PBE predicts that GdPtIn (P-62m) has a ρ_calc of 11.46 g/cm3, an energy relative to the most stable decomposition products of -79 meV atom⁻¹, an E_coh per atom of 4.83 eV/atom and a DOS at the Fermi level of 0.86 per eV per atom. r2SCAN+U predicts that LiNi2AlO4 (Cmmm) has a ρ_calc of 5.14 g/cm3 and an energy relative to the most stable decomposition products of 7 meV atom⁻¹. r2SCAN predicts that K2Si5S11 (P1) has a ρ_calc of 2.25 g/cm3, an energy relative to the most stable decomposition products of 40 meV atom⁻¹ and an E_coh per atom of 4.12 eV/atom. r2SCAN+rVV10 gives Co3O4 (P2/m) a ρ_calc of 6.13 g/cm3, an energy relative to the most stable decomposition products of 174 meV atom⁻¹ and an E_coh per atom of 5.00 eV/atom. When Co3O4 (Fd-3m) is measured, the cohesive energy is 3162 kJ/mol (298 K). When Co3O4 (spinel, Fd-3m) is measured, the density is 6.07 g/cm³. r2SCAN+rVV10 predicts that HgIrTe2Cl (Pc) has a ρ_calc of 9.47 g/cm3 and an E_coh per atom of 3.40 eV/atom. r2SCAN+rVV10 predicts that LiSnSe2 (R-3m) has a ρ_calc of 5.39 g/cm3, an E_coh per atom of 3.42 eV/atom and a DOS at the Fermi level of 0.313 per eV per atom. r2SCAN+U gives Ba2FeWO6 (P4mm) a ρ_calc of 7.27 g/cm3 and an energy relative to the most stable decomposition products of 53 meV atom⁻¹. r2SCAN gives InPaF6 (P4_2/m) a ρ_calc of 5.42 g/cm3 and an E_coh per atom of 5.27 eV/atom. r2SCAN+U gives BaHgCrF4 (Cccm) a ρ_calc of 5.49 g/cm3. r2SCAN predicts that GdCo2Si2 (I4/mmm) has a ρ_calc of 7.52 g/cm3, an energy relative to the most stable decomposition products of -94 meV atom⁻¹, an E_coh per atom of 5.29 eV/atom and a DOS at the Fermi level of 0.41 per eV per atom. r2SCAN gives Fe2HfAl (Fm-3m) a ρ_calc of 9.16 g/cm3, an energy relative to the most stable decomposition products of 153 meV atom⁻¹, an E_coh per atom of 4.99 eV/atom and a DOS at the Fermi level of 0.90 per eV per atom. r2SCAN+U gives LiCuCoF6 (P4_2nm) a ρ_calc of 4.24 g/cm3 and an energy relative to the most stable decomposition products of 9 meV atom⁻¹. r2SCAN+rVV10 gives MnBr2 (I-42d) a ρ_calc of 3.93 g/cm3 and an E_coh per atom of 3.29 eV/atom. Measurements on MnBr2 (CdI2 type, P-3m1) find a density of 4.385 g/cm³ (298 K, pycnometry in toluene). Measurements on MnBr2 (P-3m1) find a cohesive energy of 3.09 eV per atom (heats of formation). HSE06 predicts that NdCrO3 (Pnma) has a ρ_calc of 7.08 g/cm3 and an energy relative to the most stable decomposition products of -99 meV atom⁻¹. Experimentally, it has a density of 7.088 g/cm³ (perovskite, from unit-cell volume). PBEsol gives Dy2CuO4 (Cmce) a ρ_calc of 8.78 g/cm3 and a DOS at the Fermi level of 0.13 per eV per atom. PBE gives KPd4B4 (I4/m) a ρ_calc of 6.75 g/cm3, an energy relative to the most stable decomposition products of 163 meV atom⁻¹, an E_coh per atom of 4.55 eV/atom and a DOS at the Fermi level of 0.36 per eV per atom.